Calculated properties

According to r2SCAN, Ca2Pd2In [C2/c] has a ΔE_f of -0.77 eV/atom.
At the HISS level, Al2 As4 In3 Sb1(100) surface [Imm2, no. 44] (thickness t = 8.5 Å) shows a computed minimum direct band gap of 1.933 eV.
According to PET-OMAD-S (machine-learned potential), In1 Pd2(110) surface [C2/m, no. 12] (thickness t = 11.1 Å) has an E_surf of 1.52 J/m².
According to r2SCAN, a neutral Vac_Zn center (5-fold site) in Ag4 Al1 Ca2 Zn3 [P4̄m2, no. 115] (periodic cell with 30 atoms) has an average nearest-neighbor outward relaxation at the defect site of -0.067 Å and a largest atomic shift in the host crystal of 0.132 Å.
According to HSE06, the (100) surface of Ru2AlP [Cmcm] (6.1 Å film) has a work function of 4.49 eV.
At the PBEsol level, a neutral Vac_Zn center (site 2 of 5) in Mg3 O8 Zn5 [R3m, no. 160] (periodic cell with 48 atoms) (remark: doubtful: the moment doesn't fit the electron count, so bands are partly filled on this k-mesh) shows a net spin magnetisation per cell of 1.891 μ_B and a highest spin moment of any atom of 0.355 μ_B.
According to r2SCAN, the (11-20) surface of MoAlN2 [P3m1] (4.5 Å film) has a work function of 3.35 eV.
At the rMS-RPBEl level, Al substituting for Zn (4-fold site) in CrZnSF5 [P1] (1 in 4) (remark: doubtful: it includes the strain energy of another functional's geometry) shows a substitution energy E_sub of -3.71 eV.
According to rVV10, a Br_Se center (site 1 of 4) in Se2 Ta1 [P6̄m2, no. 187] (1 out of 24) has a density of states within about 0.4 eV of the Fermi energy of 0.664 states/eV per atom.
According to PET-MAD-S 1.6 (machine-learned potential), Bi1 Fr3 [I4/mmm, no. 139] has an average volume per atom of 58.2 Å³ per atom.
At the HSE06 level, a neutral Xeᵢ center in Ag1 K1 Mg1 S2 [P2/c, no. 13] (periodic cell with 40 atoms) shows a computed width of the largest electronic gap close to E_F of 3.303 eV and a computed electronic gap between occupied and empty levels of 3.303 eV.
At the SOGGA level, a neutral V vacancy (site 1 of 5) in V11Ir [C2/m] (24-atom cell, V-rich) (remark: doubtful: it includes the strain energy of another functional's geometry) shows an E_f of 3.05 eV.
According to r2SCAN+D3(BJ), MoAl2 [Cmcm] has a density of states within about 0.2 eV of the Fermi energy of 0.268 states/eV per atom.
According to LDA, a nanosheet of As1 O3 Sb1 [P2₁/c, no. 14] (2-layer-thick film) has an IP of 6.10 eV.
At the BEEF-vdW level, a Mn_Ir center in Ba1 Ir1 Ni1 Si2 [I4̄m2, no. 119] (1 out of 5) (remark: doubtful: it includes the strain energy of another functional's geometry) shows a substitution energy E_sub of 1.15 eV.
At the LDA level, W2RuNi [P4/mmm] shows a density of states within about 0.4 eV of the Fermi energy of 0.622 states/eV per atom.
At the HSE06 level, RbI3 [Pnma] shows a computed width of the largest electronic gap close to E_F of 2.707 eV and a computed electronic gap between occupied and empty levels of 2.707 eV.
According to HSE06, Cl4 Cu1 Li3(112̄0) surface [R3m, no. 160] (thickness t = 9.5 Å) has a mean nearest-neighbor separation of 2.301 Å, a film thickness measured between the outermost atomic centers of 7.921 Å and a shortest interatomic contact of 2.251 Å.
At the LDA level, a nanosheet of O3 Sn2 Zn1 [Pmn2₁, no. 31] (2-layer-thick film) shows an E_vac − E_CBM of 3.54 eV.
According to AM05, Ni substituting for Al in Pt3Al [I4/mcm] (25% Ni) has a density of states within about 0.4 eV of the Fermi energy of 0.941 states/eV per atom, a spin polarization near the Fermi level of -13.38 %, a net spin magnetisation per cell of 1.111 μ_B and a highest spin moment of any atom of 0.661 μ_B.
At the PBEsol+D3(BJ) level, a nanosheet of Bi1 Ga1 Sb2 Te6 [Cm, no. 8] (3-layer-thick film) (remark: doubtful) shows an E_vac − E_CBM of 4.41 eV.
At the r2SCAN+D3(BJ) level, InGaAl2B2Sb6 [P1] shows a ΔE_f of 0.12 eV/atom.
At the MEAM (force field) level, the (11-20) surface of Fe3Co2Ni2 [R3m] (6.2 Å film) shows an E_surf of 2.18 J/m².
According to r2SCAN+SOC, C3 Ta2 Ti2 [C2/m, no. 12] has an average volume per atom of 12.0 Å³ per atom.